- calcium orthovanadate (Ca3V2O8) (#12), Sn(V) center, 1 in every 8 substituted: r2SCAN total spin magnetic moment of the cell 1 Bohr magnetons, maximum local spin moment 0.768 Bohr magnetons